Simulation summary

harmonic transition-state theory on RPBE//rev-vdW-DF2 predicts that AlH2Br* dissociation to AlHBr* + H* at the (110) surface of molybdenum has a log10(k_1/s⁻¹), forward step, T = 200 °C of 12.3, a log10(k_1/s⁻¹), forward step, T = 300 °C of 12.5, a log10(k_1/s⁻¹), forward step, T = 400 °C of 12.7 and a log₁₀ of the surface reaction probability per collision from the gas phase at 300 °C of 0.0.
harmonic transition-state theory on r²SCAN+rVV10//rev-vdW-DF2 gives CHNH2* dissociation to CHNH* + H* at the (10-15) surface of ruthenium (remark: the same calculation in rev-vdW-DF2 missed its lab check on barriers) a log10(k_1/s⁻¹), forward step, T = 200 °C of 7.1, a log10(k_1/s⁻¹), forward step, T = 300 °C of 8.1, a log10(k_1/s⁻¹), forward step, T = 400 °C of 8.8 and a log₁₀(k_−1/s⁻¹), reverse step, per site with θ = 1 for each reacting adsorbate, T = 300 °C of -0.4.
harmonic transition-state theory on RPBE//rev-vdW-DF2 predicts that the reaction Rh(CH2CHCH2)* + O* → Rh* + CH2CHCH2O* on Rh(111) (remark: the saddle is only one stage's, and another may be higher; DFT didn't follow the whole path) has a log10 of the forward rate constant in site⁻¹ s⁻¹ at 200 °C and unit coverages of -9.9, a log10 of the forward rate constant in site⁻¹ s⁻¹ at 300 °C and unit coverages of -6.1, a log10 of the forward rate constant in site⁻¹ s⁻¹ at 400 °C and unit coverages of -3.4 and a log₁₀(k_−1/s⁻¹), reverse step, per site with θ = 1 for each reacting adsorbate, T = 300 °C of 6.0.
harmonic transition-state theory on rev-vdW-DF2 predicts that CHCHCHCC* → CHCHCH* + C2* on Ni/Si-terminated NiSi(111) (remark: this method missed its lab check on barriers) has a log10(k_1/s⁻¹), forward step, T = 200 °C of -3.0, a log10(k_1/s⁻¹), forward step, T = 300 °C of -0.2, a log10(k_1/s⁻¹), forward step, T = 400 °C of 1.7 and a log₁₀(k_−1/s⁻¹), reverse step, per site with θ = 1 for each reacting adsorbate, T = 300 °C of -0.3.
harmonic transition-state theory on rev-vdW-DF2 gives the surface reaction CHCHCCCHCHC_ads → CCHCHC_ads + CHCHC_ads over Ir(211) (remark: this method missed its lab check on barriers) a log10(k_1/s⁻¹), forward step, T = 200 °C of 0.8, a log10(k_1/s⁻¹), forward step, T = 300 °C of 3.0, a log10(k_1/s⁻¹), forward step, T = 400 °C of 4.5 and a log₁₀(k_−1/s⁻¹), reverse step, per site with θ = 1 for each reacting adsorbate, T = 300 °C of -3.9.
harmonic transition-state theory on optB88-vdW//rev-vdW-DF2 gives the reaction CH2CHCCH* → CHCHCCH* + H* on Si-terminated hexagonal MoSi2(10-11) (remark: the same calculation in rev-vdW-DF2 missed its lab check on barriers; a much lower path may exist) a log10(k_1/s⁻¹), forward step, T = 200 °C of 1.5, a log10(k_1/s⁻¹), forward step, T = 300 °C of 3.5, a log10(k_1/s⁻¹), forward step, T = 400 °C of 5.0, a log₁₀(k_−1/s⁻¹), reverse step, per site with θ = 1 for each reacting adsorbate, T = 300 °C of 3.6 and a log₁₀ of the surface reaction probability per collision from the gas phase at 300 °C of 0.0.
harmonic transition-state theory on rev-vdW-DF2 gives the reaction CpH* → (Cp)* + H* on Al/Ni-terminated NiAl(110) precovered with 6.4 Al(CH3) per nm² (periodic surface cell of 0.94 square nanometres) (remark: this method missed its lab check on clean surfaces' barriers; the layer rearranges into a higher form than its reference, and a lower one may exist) a log10(k_1/s⁻¹), forward step, T = 200 °C of -12.5, a log10(k_1/s⁻¹), forward step, T = 300 °C of -8.4, a log10(k_1/s⁻¹), forward step, T = 400 °C of -5.5, a log₁₀(k_−1/s⁻¹), reverse step, per site with θ = 1 for each reacting adsorbate, T = 300 °C of 0.7 and a log10 of the reactive sticking coefficient at 300 °C, neglecting site blocking by the layer of -21.9.
harmonic transition-state theory on optB88-vdW//rev-vdW-DF2 gives the reaction Cu(hfac)(vtms)* → Cu(CF3C(O)CC(CF3)O)(vtms)* + H* on Al-terminated θ-CuAl2(001) precovered with 5.5 CH3 per nm² (1.83 nm² cell, hfac: hexafluoroacetylacetonate, vtms: vinyltrimethylsilane, SiC5H12) (remark: the same calculation in rev-vdW-DF2 missed its lab check on clean surfaces' barriers; the surface itself rearranges; the layer rearranges into a higher form than its reference, and a lower one may exist; it may split as it lands; may be too fast, as any rise to the separated fragments isn't counted) a log10(k_1/s⁻¹), forward step, T = 200 °C of -7.9, a log10(k_1/s⁻¹), forward step, T = 300 °C of -4.2 and a log10(k_1/s⁻¹), forward step, T = 400 °C of -1.5.
harmonic transition-state theory on RPBE//rev-vdW-DF2 gives the reaction Al(C2H5)* → Al* + C2H5* on Al/Sc-terminated Al3Sc(111) precovered with 13.8 Al per nm² (periodic surface cell of 1.16 square nanometres) (remark: the saddle has no imaginary mode on a rigid slab) a log10(k_1/s⁻¹), forward step, T = 200 °C of 2.8, a log10(k_1/s⁻¹), forward step, T = 300 °C of 4.5, a log10(k_1/s⁻¹), forward step, T = 400 °C of 5.6 and a log₁₀(k_−1/s⁻¹), reverse step, per site with θ = 1 for each reacting adsorbate, T = 300 °C of 9.7.
harmonic transition-state theory on optB88-vdW//rev-vdW-DF2 gives the reaction Zr(CH2)(CH3)* → Zr(CH3)* + CH2* on Si-terminated ZrSi2(021) (axes c < a < b) (remark: the same calculation in rev-vdW-DF2 missed its lab check on barriers; the barrier may be too low, as DFT didn't follow the whole path) a log10(k_1/s⁻¹), forward step, T = 200 °C of 0.6, a log10(k_1/s⁻¹), forward step, T = 300 °C of 2.7, a log10(k_1/s⁻¹), forward step, T = 400 °C of 4.2 and a log₁₀(k_−1/s⁻¹), reverse step, per site with θ = 1 for each reacting adsorbate, T = 300 °C of 4.8.